HISS run on Al2NP (Pmn21), on the lattice of Ga2NP finished: calculated bandgap energy = 1.54 eV